Computed values

Within r2SCAN, Y2Sc3Ga4 (P21/c) is found to have an electrons per atom (filled shells, Ga 4p) of 2.6 and a band centre from the Fermi level (filled shells, Ga 4p) of -1.60 eV. Within r2SCAN, Ta2C (P-31m) is found to have a unscreened plasma energy of free electrons of 3.54 eV, a least unscreened plasma energy over polarisations of 3.26 eV, a lowest plasmon of 22.77 eV, a sunlight absorbed by an opaque piece of 47 %, a daylight through a 10 nm film of 22 % and a width of hyperbolic range of 0.00 eV.